Simulation summary

Within vdW-DF, the (001) surface of Sn2InAu8 (C2/m, no. 12) (6.4 Å thick film) is found to have a work function of 4.4 eV. The (110) surface of Pd2ZrSr (P4/mmm, no. 123) (7.2 Å thick film) was studied in r2SCAN+SOC, where its work function equals 3.0 eV. Within hybrid DFT (HSE06), the (100) surface of SnNbTa (I4mm, no. 107) (7.0 Å thick film) is found to have a work function of 4.0 eV. Within MS1, the (100) surface of Y5SiSe4 (I4/m) (18.1 Å film) is found to have a work function of 2.5 eV. The (110) surface of ZnMoZrHf (P4mm, no. 99) (11.9 Å thick film) was studied in r2SCAN+SOC, where its work function equals 4.3 eV. The (10-10) surface of Sn2Pd4YMg (R-3m, no. 166) (4.0 Å thick film) was studied in DFT (r2SCAN), where its work function equals 3.5 eV. A free-standing 2D crystal of PtHfSe2Te2 (Cm, no. 8) (2-layer) was studied in rVV10 (remark: doubtful), where its work function equals 5.0 eV. The (100) surface of Zn3Sr (Pmmn, no. 59) (4.3 Å thick film) was studied in HISS, where its work function equals 3.2 eV. Within hybrid DFT (HSE06), the (101) surface of Ru3WSi2 (P4/mmm, no. 123) (11.0 Å thick film) is found to have a work function of 4.3 eV. A (110) slab of ZnCo2Si (around 11 Å in thickness, indices relative to the ordered structure's axes) was studied in hybrid DFT (HSE06), where its work function equals 4.7 eV. The (010) surface of Pd5NiGeSi2 (Amm2) (5.6 Å film) was studied in HSE03, where its work function equals 4.6 eV. The (110) surface of Al2AgNi (P4/mmm, no. 123) (6.1 Å thick film) was studied in DFT (r2SCAN), where its work function equals 4.6 eV.